r2SCAN predicts that the (0001) PbTaZr2ScC3 surface (P6_3mc, no. 186) has a surface energy of 1.43 J/m².